Calculated properties

Calculations on an O atom (bonded to 3 In and 1 Zn; 3.04 Å from the defect) at an O vacancy holding two H (charge 0; as two H on metals; the missing O was bonded to 2 In, 1 Ga and 1 Zn; nearest metals Ga at 1.8 Å, In at 2.2 Å, In at 2.3 Å, Zn at 2.3 Å and In at 3.6 Å) in amorphous InGaZnO4 cooled from the melt at 270 K/ps with HSE06 on r²SCAN geometries (remark: such values missed their lab check; a learned potential made the glass) yield a ¹⁷O quadrupole coupling constant (C_Q) of 3.71 MHz.